- CaInGaSn (Pmmm): r2SCAN ρλ along the worst axis 13.9 ×10⁻¹⁶ Ω m²